Computed values

gaseous Ni(vtms)(CO)3⁻, doublet, rearranged, anion of: tricarbonyl(vinyltrimethylsilane)nickel / ωB97X-D3(BJ) / minimum internuclear distance r_min(Ni–C) 1.787 Å